Simulation summary

Calculations on HfZr2S3Se3 in R3, no. 146 (-1.5% uniaxial strain along [11-20], other dimensions held) with r2SCAN+D3(BJ) yield an average distance from each atom to its closest neighbor of 2.575 angstrom, a shortest Se nearest-neighbour distance of 2.652 angstrom and a distance from Se to its farthest first-shell neighbor of 2.689 angstrom.
With PBEsol, we obtain for GeTiO4 in C2, no. 5 (remark: doubtful) an average distance from each atom to its closest neighbor of 1.757 angstrom and a conventional-cell β of 90.89 degrees.
With r²SCAN, we obtain for AlB2-type hafnium diboride in P6/mmm, no. 191 (+3% uniaxial strain along [0001], other dimensions held) an average distance from each atom to its closest neighbor of 2.055 angstrom, a shortest B nearest-neighbour distance of 1.809 angstrom and a distance from B to its farthest first-shell neighbor of 1.809 angstrom.
Calculations on the Ag-Cu compound Ag7Cu in Fm-3m, no. 225 (on the lattice of Pt7Cu) with r²SCAN yield an average distance from each atom to its closest neighbor of 2.762 angstrom and a mean distance between the silver site and the 12 closest atoms of 2.762 angstrom.
Calculations on hafnium rhodium indium silicide (HfRh4In2Si) in P4/mmm, no. 123 (+2% biaxial strain in the (001) plane, other dimensions held) with r²SCAN yield an average distance from each atom to its closest neighbor of 2.731 angstrom, a shortest Hf nearest-neighbour distance of 2.858 angstrom and a distance from Hf to its farthest first-shell neighbor of 3.085 angstrom.
With r²SCAN, we obtain for the Ta-Co compound TaCo2 in Cmcm, no. 63 (on the lattice of TaRh2) an average distance from each atom to its closest neighbor of 2.620 angstrom and a mean distance between the cobalt site and the 12 closest atoms of 2.757 angstrom.
Calculations on TiNbW2Al12 in Pmmm (+1.5% uniaxial strain along [100], other dimensions held) with r²SCAN yield an average distance from each atom to its closest neighbor of 2.706 angstrom, a shortest Al nearest-neighbour distance of 2.692 angstrom and a distance from Al to its farthest first-shell neighbor of 2.871 angstrom.
With r²SCAN, we obtain for nickel chromium antimonide (NiCrSb2) in P63/mmc, no. 194 (on the lattice of NiWSb2) an average distance from each atom to its closest neighbor of 2.603 angstrom and a mean distance between the chromium site and the 8 closest atoms of 2.839 angstrom.
With PBEsol, we obtain for silver zinc bromide (Ag2ZnBr4) in Aem2, no. 39 (on the lattice of Ag2ZnCl4) an average distance from each atom to its closest neighbor of 2.470 angstrom and an average distance from the Br site to the atoms in its nearest-neighbour shell of 2.482 angstrom.
With r²SCAN, we obtain for a sheet of Pt3S2Te2Se2 (+1% biaxial strain in its plane) an average distance from each atom to its closest neighbor of 2.484 angstrom, a vertical height h between the lowest and highest atoms of 3.251 angstrom, a shortest Pt nearest-neighbour distance of 2.395 angstrom and a distance from Pt to its farthest first-shell neighbor of 2.692 angstrom.
Calculations on the Ti-Co-Cu compound TiCoCu4 in F-43m, no. 216 (on the lattice of ZrCoCu4) with PBEsol (remark: doubtful) yield an average distance from each atom to its closest neighbor of 2.513 angstrom and a mean distance between the titanium site and the 16 closest atoms of 2.823 angstrom.
Calculations on Pd5Ag2Cu2Sn3 in Imm2 (+2.4% uniaxial strain along [001], other dimensions held) with r²SCAN yield an average distance from each atom to its closest neighbor of 2.731 angstrom, a shortest Ag nearest-neighbour distance of 2.751 angstrom and a distance from Ag to its farthest first-shell neighbor of 3.267 angstrom.
Calculations on Pd2CoSn4 in C2/m (+3% biaxial strain in the (001) plane, other dimensions held) with r²SCAN yield an average distance from each atom to its closest neighbor of 2.641 angstrom, a shortest Pd nearest-neighbour distance of 2.748 angstrom and a distance from Pd to its farthest first-shell neighbor of 3.630 angstrom.
Calculations on B19 NbPt (+3% shear strain between [001] and [100]) with r²SCAN yield an average distance from each atom to its closest neighbor of 2.788 angstrom, a shortest Pt nearest-neighbour distance of 2.788 angstrom and a distance from Pt to its farthest first-shell neighbor of 2.936 angstrom.
With r2SCAN+D3(BJ), we obtain for demicheleite-(Br) (BiSBr) in Pnma (+3.6% biaxial strain in the (010) plane, other dimensions held) an average distance from each atom to its closest neighbor of 2.740 angstrom, a shortest Bi nearest-neighbour distance of 2.599 angstrom and a distance from Bi to its farthest first-shell neighbor of 3.022 angstrom.
Calculations on barium strontium iron oxide (Ba2SrFe3O9) in P-3m1, no. 164 (+1.5% shear strain between [11-20] and [1-100]) with r²SCAN yield an average distance from each atom to its closest neighbor of 2.070 angstrom.
Calculations on the Hf-Nb-Mo compound HfNb2Mo in Immm, no. 71 (on the lattice of TiNb2Mo) with r²SCAN yield an average distance from each atom to its closest neighbor of 2.720 angstrom and a mean distance between the hafnium site and the 14 closest atoms of 3.000 angstrom.
Calculations on magnesium scandium nitride (Mg2ScN) in R-3m, no. 166 (on the lattice of Mg2InN) with r²SCAN yield an average distance from each atom to its closest neighbor of 2.394 angstrom and a mean distance between the scandium site and the 12 closest atoms of 3.271 angstrom.
With r²SCAN, we obtain for the Sr-In-Ga compound Sr2In6Ga in P-3m1, no. 164 (on the lattice of Sr2In6Sn) an average distance from each atom to its closest neighbor of 3.086 angstrom and a mean distance between the gallium site and the 6 closest atoms of 2.945 angstrom.
Calculations on the Fe-Pt-Ni-Cu compound FePtNiCu in I-4m2, no. 119 (on the lattice of FePtPdCu) with PBEsol yield an average distance from each atom to its closest neighbor of 2.619 angstrom and a mean distance between the nickel site and the 12 closest atoms of 2.662 angstrom.
With r²SCAN, we obtain for MgMn2Hg2Te5 in Imm2 (on the lattice of MgCd2Hg2Te5) an average distance from each atom to its closest neighbor of 2.814 angstrom and a mean distance between the manganese site and the 4 closest atoms of 2.788 angstrom.
Calculations on NbZrSTe3 in P3m1, no. 156 (on the lattice of NbPtSTe3) with r2SCAN+rVV10 yield an average distance from each atom to its closest neighbor of 2.744 angstrom and a mean distance between the zirconium site and the 6 closest atoms of 2.860 angstrom.
Calculations on AgCuCdSiTe4 in I-4, no. 82 (+1.6% biaxial strain in the (001) plane, other dimensions held) with HSE06 yield an average distance from each atom to its closest neighbor of 2.640 angstrom, a shortest Ag nearest-neighbour distance of 2.808 angstrom and a distance from Ag to its farthest first-shell neighbor of 2.808 angstrom.
With PBEsol, we obtain for Cr3PtAu4 in P2/m (+2.4% uniaxial strain along [100], other dimensions held) an average distance from each atom to its closest neighbor of 2.783 angstrom, a shortest Pt nearest-neighbour distance of 2.812 angstrom and a distance from Pt to its farthest first-shell neighbor of 2.871 angstrom.
Calculations on the Ti-Nb-Cu-Al compound TiNbCu4Al2 in P4/mmm, no. 123 (+2% biaxial strain in the (001) plane, other dimensions held) with r²SCAN yield an average distance from each atom to its closest neighbor of 2.610 angstrom, a shortest Ti nearest-neighbour distance of 2.742 angstrom and a distance from Ti to its farthest first-shell neighbor of 2.899 angstrom.
Calculations on niobium molybdenum rhenium selenide (Nb2MoReSe8) in P3m1, no. 156 (-3% biaxial strain in the (0001) plane, other dimensions held) with r2SCAN+rVV10 yield an average distance from each atom to its closest neighbor of 2.539 angstrom, a shortest Mo nearest-neighbour distance of 2.524 angstrom and a distance from Mo to its farthest first-shell neighbor of 2.529 angstrom.
Calculations on lithium cadmium silicide (Li2CdSi) in F-43m, no. 216 (on the lattice of Li2ZnSi) with r²SCAN yield an average distance from each atom to its closest neighbor of 2.599 angstrom and a mean distance between the cadmium site and the 8 closest atoms of 2.599 angstrom.
With HSE06+D3, we obtain for C4H8N2O4 in C2/m (+3.6% shear strain between [100] and [010]) an average distance from each atom to its closest neighbor of 1.124 angstrom, a shortest O nearest-neighbour distance of 1.253 angstrom and a distance from O to its farthest first-shell neighbor of 1.254 angstrom.
Calculations on LiSeAsS in Cm, no. 8 (+1% biaxial strain in the (100) plane, other dimensions held) with HSE06 yield an average distance from each atom to its closest neighbor of 2.364 angstrom, a shortest S nearest-neighbour distance of 2.177 angstrom and a distance from S to its farthest first-shell neighbor of 2.177 angstrom.
With HSE06, we obtain for ordered SnSe0.25S0.75 in Pm, no. 6 (-3.6% biaxial strain in the (010) plane, other dimensions held) an average distance from each atom to its closest neighbor of 2.629 angstrom, a shortest Se nearest-neighbour distance of 2.737 angstrom and a distance from Se to its farthest first-shell neighbor of 3.181 angstrom.
With r²SCAN, we obtain for Co4PtAl5 in P4/mmm (+1.6% biaxial strain in the (001) plane, other dimensions held) an average distance from each atom to its closest neighbor of 2.496 angstrom, a shortest Pt nearest-neighbour distance of 2.697 angstrom and a distance from Pt to its farthest first-shell neighbor of 2.849 angstrom.
Calculations on the Y-Zn-Cu compound Y2Zn2Cu in C2/m, no. 12 (on the lattice of La2Zn2Cu) with PBEsol yield an average distance from each atom to its closest neighbor of 2.720 angstrom and an average distance from the Y site to the atoms in its nearest-neighbour shell of 3.365 angstrom.